Simulation summary

diamond cubic Si (Fd-3m), Au on Si's site next to interstitial Mn, charge +1, spin 3/2, about C3v symmetry, nucleus: Si with 4 Si at 2.34 to 2.35 Å, 4.84 Å from the atom with the most spin, mean of 3 alike by HSE06 (remark: may be spin-contaminated; sensitive to the k-mesh; the isotropic part lacks core polarization) -> principal ²⁹Si hyperfine value (smallest in size) -5.89 MHz, principal ²⁹Si hyperfine value (middle in size) -5.94 MHz, principal ²⁹Si hyperfine value (largest in size) -6.89 MHz
alpha-quartz silicon dioxide, S–vacancy complex (S_O–V_Si), charge -1, spin 1/2, about C1 symmetry, nucleus: Si with 4 O at 1.62 to 1.83 Å and 1 S at 2.26 Å, 2.26 Å from the atom with the most spin by HSE06 (remark: this charge is never the stable one; the isotropic part lacks core polarization) -> principal ²⁹Si hyperfine value (smallest in size) 15.0 MHz, principal ²⁹Si hyperfine value (middle in size) 17.7 MHz, principal ²⁹Si hyperfine value (largest in size) 18.9 MHz